Computed values

Pd4AuCuSn2 in Pmmm, -1.5% biaxial strain in the (001) plane | LDA | density of states within about 0.2 eV of the Fermi level: 0.570 states/eV per atom | energy relative to the unstrained cell: 3.804 meV/atom | mean in-plane stress, positive in tension: -2.983 GPa
tetragonal Au<sub>2</sub>Ca<sub>2</sub>STeF<sub>2</sub> in P4mm | vdW-DF3-opt1 (remark: doubtful: the gap is so narrow that the bands may be crossed or inverted) | calculated band gap: 0.05 eV
orthorhombic ordered Sn<sub>2.5</sub>Si<sub>1.5</sub>Pb in Imm2, -0.5% equibiaxial strain in (001) | MACE-MPA-0 (machine-learned potential) (remark: doubtful: it relaxed to a cell whose proportions differ from the given one's by over 8%) | volume: 31.6 Å³/atom
CdZn4Se3Te2 in Cm, +0.8% biaxial strain in the (001) plane | Stillinger-Weber (force field) | volume: 26.1 Å³/atom
Sr3WS6 in C2/m | HSE06 | mean electron effective mass: 0.48 m_e
cubic ordered Ti<sub>0.0625</sub>Zr<sub>0.9375</sub> in Pm-3m | HSE06 | formation energy: 0.20 eV/atom
trigonal GaCoSrO<sub>6</sub> in P-31c | HSE06 | largest spin moment on one atom: 0.882 μB
rhombohedral lanthanum orthoferrite, under uniaxial strain of +2% in the [11-20] direction | PBEsol (remark: doubtful: the cells may differ in a second way, such as a distortion that only some of them made, so their differences needn't come from the stated change) | density of states within about 0.2 eV of the Fermi level: 0.532 states/eV per atom | spin polarisation near the Fermi level: -64.16 % | energy relative to the unstrained cell: 1.946 meV/atom